First-principles data

amorphous In-Zn oxide (In:Zn = 2:1), O atom (of a hydroxyl; neighbours In at 2.21 Å (which has 6 O), In at 2.30 Å (5 O), In at 2.37 Å (6 O); H at 0.970 Å; 0.97 Å from the defect) at interstitial H (charge +1; as a hydroxyl; nearest metals In at 2.6 Å, In at 2.6 Å, In at 2.9 Å, In at 3.4 Å and In at 3.5 Å), 1 eV broadening, energy scale calibrated to ZnO's measured peak / r2SCAN with a full core hole (remark: such values missed their lab check; a learned potential made the glass) / rising-edge energy at 0.25 Mb in the O K-edge absorption spectrum: 533.25 eV / O K-edge XAS intensity-weighted average energy (IWAE, 528–548 eV): 539.10 eV / photon energy of the 1st of 2 absorption maxima at the oxygen K edge: 535.2 eV / energy of the 2nd of 2 maxima in the oxygen K-edge X-ray absorption spectrum: 540.2 eV